compound, symmetry, case, functional, remark, ΔEf [eV]
RbKSe₅, Cm, "point defect Hᵢ×, 28-atom supercell, referenced to the pure elements", MACE-MPA-0 (machine-learned potential), -, -0.05
Ag₉Zn₂Al, P4/mmm, "point defect Zn_Ag× (site 2 of 4), 24-atom supercell, referenced to the pure elements", vdW-DF3-opt2, doubtful: it includes the strain energy of another functional's geometry, 0.11
In₄Al₄As₅Sb₃, Cm, "point defect Sb_In× (site 3 of 4), 32-atom supercell, referenced to the pure elements", DFT-HSE06, doubtful: it includes the strain energy of another functional's geometry, 2.13
Pd₅HgSe, P4/mmm, "point defect V_Hg×, 28-atom supercell, referenced to the pure elements", r²SCAN-L, doubtful: it includes the strain energy of another functional's geometry, 1.75
Ba₂CaPt₇B₂, C2/m, "point defect V_Pt× (12-fold site), 36-atom supercell, referenced to the pure elements", DFT-r2SCAN, -, 1.68
CrSnO₄, I-4m2, "point defect V_Sn×, 30-atom supercell, referenced to the pure elements", DFT-HSE06, doubtful: it includes the strain energy of another functional's geometry, 7.76
ZnAs2, I4122, "neutral As-on-Zn antisite, 24-atom cell, Zn-rich", DFT (LDA), doubtful, 1.66
BaCa₂As₂O₈, R-3, "point defect V_Ca×, 26-atom supercell, referenced to the pure elements", DFT-PBEsol, -, 10.23
Sn3P4, R-3m, "neutral P-on-Sn antisite (3-fold site), 28-atom cell, Sn-rich", DFT-r2SCAN, -, 0.72
MgSc₃Pd₁₂, P4/mmm, "point defect V_Pd× (site 3 of 5), 32-atom supercell, referenced to the pure elements", DFT-PBEsol, -, 1.90
YB, R-3m, "neutral Y vacancy, 28-atom cell, B-rich", DFT-PBEsol, -, 1.85
Pt2BiSb, P-6m2, "neutral O interstitial, 32-atom cell, from the pure elements", MACE-MPA-0 (machine-learned potential), -, -0.25
Bi₃Te₂Se, P-3m1, "point defect V_Te× (site 2 of 2), 36-atom supercell, referenced to the pure elements", r²SCAN+rVV10, -, 1.92
Pb₆S₂Se₃Te, P-3m1, "point defect V_Se× (site 2 of 2), 36-atom supercell, referenced to the pure elements", PET-MAD-S 1.6 (machine-learned potential), -, 2.79
Ti2Mn2Ir2AlGe, P-4m2, "neutral Ir-on-Ge antisite, 32-atom cell, from the pure elements", SevenNet-0 (machine-learned potential), -, -0.01
Co₅B₂Si, Fmmm, "point defect B_Si×, 32-atom supercell, referenced to the pure elements", PET-OMat-S (machine-learned potential), -, 1.00